Calculated properties

a mean-field microkinetic model on RPBE//rev-vdW-DF2 (worse than guessing on published processes) run on thermal ALD of RuAl on Al-terminated RuAl(100) from Ru(acac)3, then Al(CH3CH(CH2)CH3)3, doses: 10 Pa for 2 s then 100 Pa for 10 s, with 5 s purges, acac: acetylacetonate (remark: this model missed its lab check; the model has no sink for the precursor's carbon, so any that stays limits growth; saturation is unsure, as dense layers rebuild the surface; no growth of RuAl; that may be false, as this functional puts deposition too far uphill) finished: net Al growth per cycle (300 °C) = 0.00 atoms/nm², net Ru growth per cycle (300 °C) = 0.00 atoms/nm², net Al growth per cycle (400 °C) = 0.00 atoms/nm², net Ru growth per cycle (400 °C) = 0.00 atoms/nm²